DFT results

Q: What does r²SCAN give for Au$_{7}$La$_{3}$Si$_{4}$ in C2/m, no. 12?
A: The density of electronic states at ε$_{F}$ is 0.37 per eV per atom.

Q: What does r²SCAN give for tetragonal YOF in P4/nmm?
A: The in-plane (ab) electron effective mass is 0.54 m_e and the electron effective mass along [001] is 0.66 m_e.

Task: estimate the r²SCAN+U result for AlFeO$_{6}$Sr$_{2}$ in Fm$\bar{3}$m, no. 225.
Answer: slope of ln(magnetic moment) vs. ln(volume) 1.49 and K 159 GPa

Q: What does r²SCAN give for Ba$_{3}$N$_{6}$NpP$_{2}$ in P$\bar{3}$m1, no. 164?
A: The total magnetic moment per atom is 0.0 Bohr magnetons per atom.

Task: estimate the r²SCAN result for GaMnRhRu in F$\bar{4}$3m, no. 216.
Answer: average volume per atom 13 Å³/atom

Task: estimate the r²SCAN result for B$_{4}$TbV in Pbam, no. 55 (remark: metallic, and in good metals electrons carry most of the heat).
Answer: κ$_{e}$ at 300 K (Wiedemann–Franz, PBEsol) 17 W/(m K), Pugh's ratio B/G 1.06, speed of sound (longitudinal) 8.36 km/s, v$_{t}$ 5.40 km/s, average speed of sound 5.93 km/s, Debye temperature (Θ$_{D}$) 817 K and glass limit of κ$_{lat}$ 2.3 W/(m K)

Q: What does r²SCAN give for F$_{5}$NpRb in C2/c, no. 15?
A: The formation energy from the elements is -3.7 eV/atom.

Q: What does r²SCAN give for Bi$_{3}$Rh$_{2}$ in R$\bar{3}$c, no. 167?
A: The density of electronic states at ε$_{F}$ is 0.65 per eV per atom.